{"compound": "SrPbTi2O6", "space_group": "I-42m, No. 121", "system": "ε_[001] = +3%, uniaxial", "method": "HSE", "theoretical minimum direct band gap [eV]": 3.321}
{"compound": "α-Ga2O3", "method": "GGA-PBEsol", "theoretical minimum direct band gap [eV]": 2.926, "measured": "smallest direct gap 5.32 eV (corundum)"}
{"compound": "CuGaI4", "space_group": "I-4, No. 82", "system": "(001) plane strained biaxially by +2.25%", "method": "GGA-PBEsol", "theoretical minimum direct band gap [eV]": 1.764}
{"compound": "GeBiSbTe4", "space_group": "R3m, No. 160", "system": "(0001) in-plane biaxial strain of +2%, no out-of-plane cell relaxation", "method": "HSE", "remark": "doubtful: the step to a band edge, which was taken from another method's bands, may not hold here", "theoretical minimum direct band gap [eV]": 0.329, "measured": "unstrained GeBiSbTe4 (trigonal, R-3m): band gap 0.2 eV"}
{"compound": "Be2ZnF6", "space_group": "C222, No. 21", "method": "GLLB-SC", "theoretical minimum direct band gap [eV]": 10.91}
{"compound": "LiBiO2", "space_group": "P4mm, No. 99", "method": "HSE", "theoretical minimum direct band gap [eV]": 2.410}
{"compound": "CsCdClI2", "space_group": "Pmmm, No. 47", "method": "GGA-PBEsol", "theoretical minimum direct band gap [eV]": 1.670}
{"compound": "Li2CdSiSe4", "space_group": "I-4, No. 82", "method": "PBE+D3(BJ)", "theoretical minimum direct band gap [eV]": 2.479}
{"compound": "MgCdZnO3", "space_group": "P3m1, No. 156", "system": "(11-20) plane strained biaxially by -1%", "method": "HSE06@PBE", "theoretical minimum direct band gap [eV]": 2.772}
{"compound": "Cd2SSe", "space_group": "P3m1, No. 156", "method": "HSE", "theoretical minimum direct band gap [eV]": 1.783}
{"compound": "Ga4AlP5", "space_group": "I-4, No. 82", "method": "PBE+D3", "theoretical minimum direct band gap [eV]": 2.084}
{"compound": "Rb6BiAs", "space_group": "P4/mmm", "system": "at 3 GPa", "method": "HSE06+D3(BJ)", "theoretical minimum direct band gap [eV]": 1.164}
{"compound": "NaNbN2", "space_group": "R-3m", "system": "+2% biaxial strain in the (0001) plane", "method": "WC", "theoretical minimum direct band gap [eV]": 1.168}
{"compound": "In4Te2SeS", "space_group": "Cm, No. 8", "system": "(100) plane strained biaxially by -0.75%", "method": "HSE06@PBE", "theoretical minimum direct band gap [eV]": 1.039}
{"compound": "ScIn3O6", "space_group": "P-3m1, No. 164", "method": "HSEsol", "theoretical minimum direct band gap [eV]": 2.477}
{"compound": "InAlN2", "space_group": "R3m, No. 160", "method": "GW (G₀W₀@PBEsol)", "theoretical minimum direct band gap [eV]": 1.581, "measured": "Al0.5In0.5N (alloy, wurtzite, P63mc): optical gap 2.56 eV (film, sputtered on sapphire, degenerate n-type 10^20-10^21 cm-3, Burstein-Moss shifted)"}
{"compound": "Zn4SSe2Te", "space_group": "P3m1, No. 156", "system": "(0001) plane strained biaxially by +0.8%", "method": "r²SCAN", "theoretical minimum direct band gap [eV]": 0.903}
{"compound": "Ge4SSe3", "space_group": "Pm, No. 6", "method": "GW (G₀W₀@PBEsol)", "theoretical minimum direct band gap [eV]": 1.469}
{"compound": "GeZnO2", "space_group": "P3m1, No. 156", "method": "r²SCAN", "theoretical minimum direct band gap [eV]": 0.677}
{"compound": "Al4PAs3", "space_group": "Pmm2, No. 25", "system": "(001) in-plane biaxial strain of -2.4%, no out-of-plane cell relaxation", "method": "r²SCANh", "theoretical minimum direct band gap [eV]": 2.209}
{"compound": "Ge5SiN8", "space_group": "I-4", "system": "-3% biaxial strain in the (100) plane", "method": "GGA-PBE", "theoretical minimum direct band gap [eV]": 2.481}
{"compound": "cryolite-type Na3ScCl6", "method": "HSE", "theoretical minimum direct band gap [eV]": 5.684}
{"compound": "GeSiN2O", "space_group": "Cm, No. 8", "system": "(001) plane strained biaxially by -1.5%", "method": "r²SCAN", "theoretical minimum direct band gap [eV]": 4.831}
{"compound": "rutile TiO2", "space_group": "P42/mnm", "method": "GW (G₀W₀@PBE)", "theoretical minimum direct band gap [eV]": 3.205, "measured": "smallest direct gap 3.2 eV (rutile)"}